First-principles data

r²SCAN, for the best-conducting or the mean polarisation gives hexagonal MnPtGa (P63/mmc) (remark: above a zero of ε1 at 2.96 eV that is too damped to count) a ħω_p of the lowest plasmon (most conductive polarisation or polarisation average) of 14.81 eV.

r²SCAN, for the best-conducting or the mean polarisation predicts that NaCl-type YSb (remark: above a zero of ε1 at 0.53 eV that is too damped to count) has a ħω_p of the lowest plasmon (most conductive polarisation or polarisation average) of 14.92 eV.

r²SCAN+rVV10, for the best-conducting or the mean polarisation predicts that Heusler ScNi2Sn (remark: above a zero of ε1 at 1.00 eV that is too damped to count) has a ħω_p of the lowest plasmon (most conductive polarisation or polarisation average) of 14.62 eV.

r²SCAN, for the best-conducting or the mean polarisation gives TmMn2O6 (P-31m) a ħω_p of the lowest plasmon (most conductive polarisation or polarisation average) of 0.87 eV.